| crystal | case | method | remark | ⁶⁹Ga principal hyperfine coupling constant (smallest in magnitude) [MHz] | middle principal value of A(⁶⁹Ga) by magnitude [MHz] | gallium-69 hyperfine parameter along the principal axis of strongest coupling [MHz] |
|---|---|---|---|---|---|---|
| alpha-gallium nitride | Os on the Ga site, charge 0, spin 1/2, about Cs symmetry, nucleus: Ga with 4 N at 1.95 to 1.96 Å, 3.19 Å from the atom with the most spin, mean of 2 alike | HSE06 hybrid DFT | the isotropic part lacks core polarization | 9.23 | 10.4 | 11.2 |